Calculated properties

hydroxylated m-ZrO2(-111) with 4.5 bridging OH/nm², reaction MoCl5 → MoCl4* + Cl* at a full inhibitor layer of aniline (bound by aniline + OH* → C6H6N* + H2O; 2.3 per nm²), less one molecule per cell,, cell footprint 1.33 nm², gas pressure set to 10 Pa
functional: transition-state theory on rev-vdW-DF2//r²SCAN+rVV10
remark: not checked against measurements; the product can fall back, so it assumes a further step that takes 1 s; with estimated vibrations
base-10 logarithm of the per-site net rate in s⁻¹ at 250 °C, assuming no competing reactions: 1.6
base-10 logarithm of the per-site net rate in s⁻¹ at 400 °C, assuming no competing reactions: 1.2
base-10 logarithm of the per-site net rate in s⁻¹ at 550 °C, assuming no competing reactions: -0.9

bare (10-10) face of GaN, Cl atom (in Cl3Hf; bonded to Hf, and to Ga of the surface; one of 2 alike) of the adsorbed product of the step HfCl4 → HfCl3* + Cl*, θ = 1.01 nm⁻²
functional: HSE06 ΔSCF on r²SCAN+rVV10 geometries
remark: not checked against measurements; the product may have lower forms
Cl 2p3/2 core-level shift with respect to Hf-bound Cl in gaseous HfCl4: -1.87 eV

α-quartz SiO2 (space group P3_221), Cr dopant on a Si site, charge -1, spin 3/2, about C2 symmetry, nucleus: O with 2 Si at 1.61 to 1.62 Å, 3.76 Å from the atom with the most spin, mean of 2 alike
functional: DFT-HSE06
¹⁷O isotropic hyperfine coupling constant: -0.36 MHz
A_dip(¹⁷O) (A∥ = A_iso + 2A_dip): -0.20 MHz
¹⁷O quadrupole coupling constant: -5.39 MHz
quadrupole asymmetry parameter: 0.28
spin density integrated over the atom's Voronoi cell: 0.001 electrons

monoclinic HfO2 (space group P2_1/c), Co dopant on a Hf site, total magnetization (μB): 3 for q = +2, 2 for q = +1, metastable minimum for q = +2
functional: DD-r²SCAN
remark: the same atoms are lower as another defect; the spin is unsure; the host itself traps this carrier about as well
transition level ε(+1/+2) measured from the VBM: 0.64 eV
transition level ε(+1/+2) measured down from the CBM: 5.94 eV

gas-phase dissociation ScCl3(NCMe)⁺ → ScCl2(NCMe) + Cl⁺, NCMe: acetonitrile
functional: ωB97M-V//ωB97X-D3(BJ)
remark: not checked against measurements
D(0 K): 8.23 eV

orthorhombic (oIII, Pca2_1) Hf0.5Zr0.5O2 with 1.56% of its oxygen sites left vacant without charge compensation, coherently strained (001) film, +2% biaxial, disorder represented by one Hf16Zr16O63 quasirandom cell, single ferroelectric domain, 1-axis long, 3-axis parallel to the fluorite-referenced polarization
functional: DFT-PBEsol
remark: not checked against measurements
e33: -2.23 C/m2
e31: -2.63 C/m2
e32: -1.87 C/m2
e15: -0.52 C/m2
e24: 0.55 C/m2

clean Cu(111), reaction phenol → OPh* + H* (by O-H scission), 0.88 nm² of surface per supercell
functional: RPBE//r²SCAN+rVV10
remark: not checked against measurements
reaction energy to the adsorbed products, relative to the separated reactants: 1.27 eV

HfZrO4 (space group Pc), Al on Zr's site, an ordered alloy, in its lowest form at each charge
functional: DFT-HSE06
remark: not checked against measurements
ΔEf (q = -1, EF = E_VBM) at a hydrostatic volume change ΔV/V0 = -1.5%: -53 meV
ΔEf (q = -1, EF = E_VBM) at a hydrostatic volume change ΔV/V0 = +1.5%: 37 meV
formation enthalpy change of the defect in charge state -1 with +2% equibiaxial strain in the (001) plane, Fermi energy at the valence-band edge: -6 meV
change in defect formation energy at -1% strain under uniaxial stress along [100], charge state -1, Fermi level at the VBM: -6 meV
change in defect formation energy at +1% strain under uniaxial stress along [100], charge state -1, Fermi level at the VBM: -13 meV

indium gallium zinc oxide InGaZnO4 (space group P2/m), Sn-O pair (Sn_Ga–O_i), Ga and Zn ordered in rows, charge 0, spin 1/2, about C1 symmetry, nucleus: Sn with 6 O at 2.00 to 2.21 Å, part of the defect, 3.9 Å from the atom with the most spin
functional: DFT-HSE06
remark: this charge is never the stable one; the isotropic part lacks core polarization
principal ¹¹⁹Sn hyperfine coupling constant of smallest magnitude: 117 MHz
A(¹¹⁹Sn) principal value (middle in magnitude): 129 MHz
principal ¹¹⁹Sn hyperfine coupling constant of largest magnitude: 131 MHz

β-Si3N4(0001) with 6.0 OH/nm² and 6.0 NH/nm², reaction O-H* + MoO2Cl2 → O-MoO2Cl* + HCl at a full inhibitor layer of (dimethylamino)trimethylsilane (bound by SiMe3(NMe2) + H* → SiC3H9* + C2H7N; 2.0 per nm²), 1.50 nm² of surface per supercell
functional: r²SCAN+rVV10
remark: not checked against measurements; the slab has a lower form
energy of the separated products relative to the separated reactants: 0.45 eV

Al(CH3CH(CH2)CH3)3Cl* → Al(CH3CH(CH2)CH3)3* + Cl* on the Al/Ni-terminated NiAl(110) surface
functional: r²SCAN+rVV10//rev-vdW-DF2
remark: the same calculation in rev-vdW-DF2 missed its lab check
activation energy from the adsorbed reactant: 0.52 eV

reaction Rh(acac)(cod)* → Rh(cod)* + acac* on Rh(111) precovered with 1.3 acac per nm², 1.57 nm² cell, acac: acetylacetonate, cod: 1,5-cyclooctadiene
functional: rev-vdW-DF2
remark: this method missed its lab check on clean surfaces' barriers
activation energy from the adsorbed reactant: 0.39 eV
ETS − E(gas-phase reactant): -1.98 eV

MoI2* → MoI* + I* on the Si-terminated Mo3Si(110) surface
functional: RPBE//rev-vdW-DF2
remark: this method puts whole depositions too far uphill
ΔrE for separately adsorbed species: 0.22 eV

α-Al2O3 (space group R-3c), Cl on O's site, charge +1, no free-carrier scattering, 1e20 defects/cm³, averaged over directions
functional: PBEsol (partly with r²SCAN force constants) + T-matrix and Boltzmann transport
remark: the same calculation in r2SCAN missed its lab check on dopants that give free carriers; the defect's scattering is probably a little low
loss of lattice thermal conductivity (LTC) at 300 K: 14 %
300 K thermal resistivity rise due to defects: 4.4 m K/kW

a C dangling bond (backed by three C, a C on a Si site of the top layer) near the interface of SiO2 on the polar faces of 4H-SiC (model 4), 0.9 Å into the 4H-SiC from interface 1, the Si face, (0001), of 4H-SiC against SiO2, total charge +1, reaction: C-H + H in a bond of the channel → bare C + H2
functional: HISS
remark: one path at one site in one model; the bonds that change differ from those named; the reactants have a lower arrangement; the same calculation in HSE06 missed its lab check
energy barrier from the initial state to the transition state: 1.88 eV
energy of reaction (final minus initial state): 1.09 eV

polar orthorhombic (Pca21) ZrO2 with Al on 12.5% of the cation sites, Si on 6.25% of the cation sites and compensating vacancies on 3.12% of the O sites, stress-free, one quasi-random Zr26Al4Si2O62 cell
functional: DFT-PBEsol
remark: not checked against measurements; the polar phase is strongly distorted
lattice parameter a: 5.246 Å
lattice parameter b: 4.995 Å
lattice parameter c: 5.018 Å

MoO2Cl2 on hydroxyl-covered wurtzite ZnO (10-10) with μ1-OH, bridging OH and H2O densities of 3.0, 3.0 and 3.0 nm⁻², respectively, coverage 0.75 per nm², reacted: split into MoO3HCl (with OH from the surface, unbound) and Cl (on Zn), 1 Mo-Cl bond opened
functional: r²SCAN+rVV10
remark: not checked against measurements; other products may be lower
reactive adsorption energy from the gas (negative if exothermic): -1.56 eV

NH3* + O* → NH2* + OH* on Al3Sc(111) (Al/Sc termination)
functional: r²SCAN+rVV10//rev-vdW-DF2
remark: the same calculation in rev-vdW-DF2 missed its lab check
E_act vs. separately adsorbed reactants: 1.22 eV

Ga atom dissolved interstitially in amorphous Al2O3, charge state q = 0, lowest-energy site per supercell, averaged over supercells
functional: r²SCAN+rVV10 on r²SCAN geometries
remark: not checked against measurements; a learned potential made the glass; charge or spin leaves the guest in some cells
solution energy referenced to bulk Ga: 2.29 eV
E_sol (ref. free Ga atom): -0.74 eV

aluminum nitride AlN, Ir dopant on an Al site
functional: r²SCAN with HSE06 band edges
remark: spin-orbit coupling matters here, and is left out; less sure for a partly filled d or f shell; an unsure finite-size correction; the host's gap may be too narrow
transition level ε(-3/-2) measured from the VBM: 5.15 eV
transition level ε(-3/-2) measured down from the CBM: 0.45 eV

gaseous N,N'-diisopropylformamidine (HiPr-fmd), C atom (bonded to H, N and 2 C; C-N 1.46 Å, C-C 1.52 to 1.53 Å), isolated molecule
functional: r²SCAN ΔSCF on r²SCAN+rVV10 geometries
C 1s photoelectron peak position on a vacuum-referenced binding-energy scale calibrated with one experimental line: 291.51 eV
shift in C 1s core ionisation energy relative to carbon attached to 4 H in CH4 gas: 0.67 eV
C 1s initial-state shift vs. C bound to 4 H in CH4(g): 1.62 eV
core-hole screening part of the C 1s CLS relative to C coordinated to 4 H in an isolated CH4 molecule: -0.95 eV

Al5Mo (space group R-3c), Al vacancy, site of multiplicity 12 and symmetry 3.
functional: PBEsol + dilute-defect thermodynamics
remark: the same calculation in r2SCAN missed its lab check on diffusion in compounds
apparent defect formation energy at 300 °C, stoichiometric composition: 1.11 eV
apparent activation energy of defect formation at 300 °C for a 0.2 at.% Al excess: 1.26 eV
apparent activation energy of defect formation at 300 °C for a 0.2 at.% Mo excess: 0.74 eV

diamond cubic Si (space group Fd-3m), Sb on Si's site next to Te on Si's site, charge +1
functional: DFT-r2SCAN
remark: such values missed their lab check; one k-point can split like atoms by about 0.3 eV; the frozen core may make Si's shifts 10 to 20% too large
Si 2p binding-energy shift from the defect-free crystal in the initial-state approximation (average of 3 atoms 2.9 Å from the defect center): 0.84 eV
Si 2p binding-energy shift from the defect-free crystal in the initial-state approximation (average of 3 atoms 3.7 Å from the defect center): 0.37 eV
Si 2p binding-energy shift from the defect-free crystal in the initial-state approximation (average of 5 atoms 3.9 Å from the defect center): 0.39 eV
Si 2p binding-energy shift from the defect-free crystal in the initial-state approximation (average of 3 atoms 4.3 Å from the defect center): 0.31 eV
Si 2p binding-energy shift from the defect-free crystal in the initial-state approximation (average of 2 atoms 4.4 Å from the defect center): 0.28 eV
Si 2p binding-energy shift from the defect-free crystal in the initial-state approximation (average of 3 atoms 4.9 Å from the defect center): 0.29 eV

h-BN (space group P6_3/mmc), B on the N site, at the measured lattice, charge -2, atom: N with 3 B at 1.42 to 1.55 Å, 2.8 Å from the defect
functional: DFT-r2SCAN
N Bader charge q (ground state): -2.20 e
N Bader charge variation ΔQ with respect to the perfect lattice: 0.02 e